{"compound": "SrCaNiSi3", "space_group": "P-62m", "method": "GGA-PBEsol", "formation energy per atom [eV atom⁻¹]": -0.55}
{"compound": "UPO4Cl", "space_group": "Cmcm, No. 63", "method": "r²SCAN", "formation energy per atom [eV atom⁻¹]": -2.83}
{"compound": "CoNiCuAl2", "space_group": "P3m1", "method": "r2SCAN-L", "remark": "doubtful: it includes the strain energy of another functional's geometry", "formation energy per atom [eV atom⁻¹]": -0.26}
{"compound": "Hf2Nb2C3", "space_group": "C2/m", "method": "PET-OMat-S (machine-learned potential)", "formation energy per atom [eV atom⁻¹]": -0.79}
{"compound": "SnMg2SiN4", "space_group": "P2221, No. 17", "method": "PET-MAD-S 1.6+D3(BJ) (machine-learned potential)", "formation energy per atom [eV atom⁻¹]": -0.96}
{"compound": "Co-Ni-Al compound Co3Ni2Al5", "space_group": "P4/mmm, No. 123", "method": "GGA-PBEsol", "formation energy per atom [eV atom⁻¹]": -0.64}
{"compound": "Zn2OS", "space_group": "I-42d, No. 122", "method": "SevenNet-0 (machine-learned potential)", "formation energy per atom [eV atom⁻¹]": -1.07}
{"compound": "MgCoCuO3", "space_group": "Pmn21", "method": "HSE", "remark": "doubtful: it includes the strain energy of another functional's geometry", "formation energy per atom [eV atom⁻¹]": -1.61}
{"compound": "Ag-Al compound Ag2Al", "space_group": "P21/m, No. 11", "method": "TM", "remark": "doubtful: it includes the strain energy of another functional's geometry", "formation energy per atom [eV atom⁻¹]": -0.06}
{"compound": "Mn-Ru-Bi compound MnRuBi4", "space_group": "P2/m, No. 10", "method": "r²SCAN", "formation energy per atom [eV atom⁻¹]": 0.10}
{"compound": "ordered RuGe0.5Sn0.5", "space_group": "P4/mmm, No. 123", "method": "optB88-vdW", "formation energy per atom [eV atom⁻¹]": 0.11}
{"compound": "AlGeS3", "space_group": "P-31m, No. 162", "method": "rev-vdW-DF2", "formation energy per atom [eV atom⁻¹]": -0.77}